Simulation summary

Within r2SCAN, Ni25Si9 [P-3] is found to have an electrons per atom (filled shells, Ni 3d) of 8.9, a band centre from the Fermi level (filled shells, Ni 3d) of -2.12 eV, an electrons per atom (filled shells, Si 3p) of 3.2 and a band centre from the Fermi level (filled shells, Si 3p) of -4.87 eV.
Within r2SCAN, Hf2TiN3 [I4/mmm] is found to have a bulk modulus of 276 GPa.
Within r2SCAN, Dy3AlC [Pm-3m] is found to have a field gradient Vzz (Al) of 0.00 ×10²¹ V/m² and a field gradient Vzz (C) of 0.00 ×10²¹ V/m².
LiLa2VO6 [P-1] was studied in r2SCAN, where its electrons per atom (filled shells, O 2p) equals 4.8 and its band centre from the valence band top (filled shells, O 2p) equals -2.02 eV.
Within r2SCAN+rVV10, Th4GeAsS2 [P2/m] is found to have an interband ε2 (0.5 eV) of 93, an interband ε2 (0.75 eV) of 35, an interband ε2 (1 eV) of 17, an interband ε2 (1.25 eV) of 11, an interband ε2 (1.5 eV) of 7.2 and an interband ε2 (2 eV) of 7.2.
CuRhSiS4 [Imma] was studied in r2SCAN+SOC, where its valence spin splitting equals 0.00 meV, its valence spin splitting coefficient α equals 0.00 eV Å, its conduction spin splitting equals 0.00 meV and its conduction spin splitting coefficient α equals 0.00 eV Å.
CeBiBr6 [C2/m] was studied in r2SCAN+rVV10, where its sizes of spin moments (with spin-orbit coupling, Ce) equals 1.00 μB.
La3NpO7 [P-1] was studied in r2SCAN+U, where its volume equals 16.2 Å³ per atom.
Within r2SCAN+rVV10, Ba8Te4Se3S [R-3m] is found to have an energy above hull of 19 meV/atom, a cohesive energy of 4.68 eV/atom, a density of 5.00 g/cm³ and a formation energy with spin-orbit coupling of -2.239 eV/atom.
Within r2SCAN, Mn3Si [I4/mmm] is found to have a bulk modulus of 150 GPa.
Within r2SCAN, SrCoNiAs2 [I-4m2] (remark: metallic, and in good metals electrons carry most of the heat) is found to have a bulk over shear modulus of 1.80, a longitudinal sound speed of 4.45 km/s, a transverse sound speed of 2.51 km/s, a mean sound speed of 2.80 km/s, a Debye temperature of 316 K and a minimum lattice thermal conductivity of 0.76 W/(m K).
C14 TiZn2 was studied in r2SCAN, where its states at the Fermi level per eV per atom of its element (Ti 3d) equals 0.98 and its states at the Fermi level per eV per atom of its element (Zn 3d) equals 0.014.
Within r2SCAN, ordered Mg0.25Cd0.75O [Cmmm] is found to have an elastic constant (C44) of 64.5 GPa, an elastic constant (C55) of 57.5 GPa and an elastic constant (C66) of 66.7 GPa.
Within r2SCAN, YTiB4 [P6/mmm] is found to have a mean interband ε2 from 800 to 2500 nm of 7.1.
Within r2SCAN+U, BaV7O9 [P4/mmm] is found to have a bulk modulus of 166 GPa.
Within r2SCAN, MgFeSn4 [I4/mcm] (remark: metallic, and in good metals electrons carry most of the heat) is found to have a bulk over shear modulus of 1.52, a longitudinal sound speed of 3.89 km/s, a transverse sound speed of 2.30 km/s, a mean sound speed of 2.55 km/s, a Debye temperature of 271 K and a minimum lattice thermal conductivity of 0.60 W/(m K).